Simulation summary

monoclinic tantalum niobium bromide Ta3Nb3Br16 (Cm, no. 8), (001) biaxial strain, ε_∥ = +1%, ε_⊥ = 0 by SevenNet-l3i5+D3(BJ) (machine-learned potential) => E_strained − E_unstrained 1.986 meV/atom, mean in-plane normal stress in the tension-positive convention 1.211 GPa